formula & space group & system & theory & electron affinity [eV] \\
\hline
monoclinic hafnium triselenide (HfSe$_{3}$) & P2$_{1}$/m & (10$\bar{1}$) surface, terminated by Se over 2 Se, from the bulk band edges & r²SCAN+rVV10 & 4.81 \\
Sr4AlTaO8 & Cmmm & (111) surface, ending in half a plane of O over 2 Sr, from the bulk band edges & r²SCAN & 0.27 \\
tetragonal AgAlCd$_{2}$Te$_{4}$ & I$\bar{4}$2m & (001) surface, terminated by a half-occupied layer of Cd over 2 Te, from the bulk band edges & r²SCAN+rVV10 & 3.89 \\
Sn2OF2 & C2/m & (010) surface, ending in Sn over 2 F, from the bulk band edges & r²SCAN+rVV10 & 3.02 \\